According to DFT (r2SCAN), a nearest-neighbor F$_{C}$–P$_{C}$ pair in 4H-carborundum (4H polytype, charge 0, on the C site with 4 Si at 1.89 Å, atom: P with 4 Si at 2.15 to 2.27 Å, part of the defect) has a P Bader charge q (ground state) of -1.96 e.